DFT results

Mo1 S2 Se2 Ta1 (Pmc2_1, no. 26), 2D slab, 1L by r2SCAN+rVV10 (remark: doubtful) → work function Φ 5.88 eV
Co4 Nb1 Zr1 (F-43m, no. 216) by PBEsol → electronic density of states near the Fermi level (within about 0.4 eV) 1.370 states/eV per atom, spin polarization ratio near the Fermi energy -7.57 %, maximum site-projected spin moment 0.267 μ_B
Sc6 Te2 Zn1 (P-62m, no. 189) by BEEF-vdW → electronic density of states near the Fermi level (within about 0.2 eV) 1.245 states/eV per atom
Mn2Co2Ni5 (C2/m) by PBEsol → power reflection coefficient at 589 nm 68.00 %, refractive index at a wavelength of 589 nm 3.086, refractive index at a wavelength of 193 nm 1.053, k (193 nm) 1.771